DFT results

1. TiO2 in the rutile structure with Bi on 2 of the Ti sites and 1 O site left vacant in 8 formula units, lowest arrangement found, stress-free, space group Cm, the ideal rutile cell's axes a ≤ b: r²SCAN+rVV10 (remark: not checked against measurements; the cell is polar, so this may be a frozen ferroelectric's response; undoped rutile TiO2 comes out much too soft; includes local shifts around the defects) ionic polarization from formal charges 17.1 μC/cm²
2. Ru(0001)-(2×2) with 0.25 ML of O in hcp sites, Si atom (bonded to 2 N and 2 C) of intact adsorbed SiMe2(NMe2)2, coverage 0.99 per nm²: RPBE ΔSCF on r²SCAN+rVV10 geometries (remark: its lab check passed, but had no case like this; the hole is probably overscreened in this small cell) core-level Si 2p3/2 binding energy (from the Fermi level, calibrated to one measured line) 101.08 eV
3. Cl at the coincidence interface of Rh(111) with bcc Ta(110), one solute atom per 0.75 nm², matched at 6:5 surface cells, rotated by 19.5°, Ta strained by -0.4% and -2.4%: r2SCAN meta-GGA (remark: not checked against measurements; an idealized interface, with no sites tried inside the Ta) segregation energy from a substitutional site in bulk Rh (negative if bound) (most stable site) -0.82 eV
4. MoO2Cl2 on Cl-precovered Mo(110) (5.3 Cl/nm²), 1.12 nm² cell: rev-vdW-DF2 (remark: the layer rearranges into a higher form than its reference, and a lower one may exist; an adsorbed state may be short-lived; it may split as it lands) net Bader charge on the adsorbate -2.15 e, work function change on adsorption 0.57 eV, highest harmonic wavenumber of the adsorbate 522 cm-1